- cubic In₃₂P₃₁S(211) surface [P4̄3m, cubic]: r2SCAN+rVV10 surface energy 1.0 J/m²
- alpha-hafnium metal(202̄1) surface: DFT (r2SCAN) surface energy 2.1 J/m²
- orthorhombic La₂RhSi(001) surface [Amm2, orthorhombic]: r2SCAN+rVV10 surface energy 0.8 J/m²
- orthorhombic ScSiW(102) surface [Pnma, orthorhombic]: DFT (r2SCAN) surface energy 2.3 J/m²
- SnGeTe2 [Pm], (10-1) surface: r2SCAN+rVV10 surface energy 0.4 J/m²
- gamma-brass Ag₅Cd₈(211) surface: DFT (r2SCAN) surface energy 0.9 J/m²
- orthorhombic Ga₉Lu₃Pd₂(011) surface [Immm, orthorhombic]: DFT (PBEsol) surface energy 1.2 J/m²
- cubic ordered CdTe₀.₈₇₅Se₀.₁₂₅(210) surface [F4̄3m, cubic]: r2SCAN+rVV10 surface energy 0.6 J/m²
- monoclinic ordered In₁.₇₅Ga₀.₂₅Se₅(101̄) surface [Cm, monoclinic]: r2SCAN+rVV10 surface energy 0.1 J/m²
- monoclinic Ni₃O₈SbZn₂(011̄2) surface [C2/m, monoclinic]: DFT (r2SCAN) surface energy 1.4 J/m²
- rhombohedral Al₂CN₂Ti₄V(011̄8) surface [R3m, rhombohedral]: DFT (r2SCAN) surface energy 2.2 J/m²
- μ-Co₆Nb₇(101̄4) surface: DFT (r2SCAN) surface energy 2.7 J/m²
- hexagonal Cu₂Mg(101̄0) surface [P6₃/mmc, hexagonal]: DFT (r2SCAN) surface energy 1.3 J/m²
- hexagonal Co₃Ga(0001) surface [P6₃/mmc, hexagonal]: DFT (r2SCAN) surface energy 1.5 J/m²
- NbSeOF7 [Pnma], (021) surface: r2SCAN+rVV10 (remark: perhaps lowered by a distortion) surface energy 0.2 J/m²
- Nb48Si15Sb [P1], (110) surface: DFT (r2SCAN) surface energy 2.1 J/m²